Bi2Ge3O9 (P63/m), +1.5% biaxial strain in the (0001) plane; DFT (r2SCAN); strain energy per atom: 1.719 meV/atom; mean biaxial stress (tension positive): 1.447 GPa
brookite titanium(IV) oxide, +4.5% shear strain between [010] and [001]; Buckingham (force field); strain energy per atom: 10.55 meV/atom; shear component of the stress tensor: 7.091 GPa
BeAg2SnSe4 (I-42m), +1% biaxial strain in the (001) plane; PET-MAD-S 1.6 (machine-learned potential); strain energy per atom: 1.020 meV/atom; mean biaxial stress (tension positive): 0.658 GPa
Co2NiAg3 (P3m1), +2% biaxial strain in the (0001) plane, other dimensions held; DFT-PBEsol (remark: doubtful); strain energy per atom: 12.26 meV/atom
Zr2Ti4GeAs2 (Amm2), +3% biaxial strain in the (001) plane, other dimensions held; DFT-PBEsol; strain energy per atom: 24.88 meV/atom; mean biaxial stress (tension positive): 8.013 GPa
BaSrZr2O6 (Amm2), -2% biaxial strain in the (100) plane; DFT-PBEsol; strain energy per atom: 14.04 meV/atom; mean biaxial stress (tension positive): -7.967 GPa
tetragonal BaTiO3 (P4mm), +2.4% uniaxial strain along [110], other dimensions held; DFT (LDA); strain energy per atom: 7.442 meV/atom; applied uniaxial stress (σ > 0 for tension): 8.036 GPa
ZnTl3AsSe4 (P1), +1% biaxial strain in the (001) plane; DFT (r2SCAN); strain energy per atom: 0.898 meV/atom; mean biaxial stress (tension positive): 0.522 GPa
Pd3NiSn2Sb6 (R-3), +1.5% biaxial strain in the (10-10) plane; PET-MAD-S 1.6 (machine-learned potential); strain energy per atom: 3.409 meV/atom; mean biaxial stress (tension positive): 1.574 GPa
GaAl5P6 (P31m), +0.5% uniaxial strain along [11-20]; SevenNet-l3i5 (machine-learned potential); strain energy per atom: 0.183 meV/atom; applied uniaxial stress (σ > 0 for tension): 0.567 GPa
C4H5NO4S (P-1), +4.5% biaxial strain in the (001) plane, other dimensions held; r2SCAN+rVV10; strain energy per atom: 3.173 meV/atom; mean biaxial stress (tension positive): 0.969 GPa
MgCu2SiSe4 (Pmn21), +1.5% biaxial strain in the (010) plane; MACE-MPA-0 (machine-learned potential); strain energy per atom: 2.561 meV/atom; mean biaxial stress (tension positive): 1.212 GPa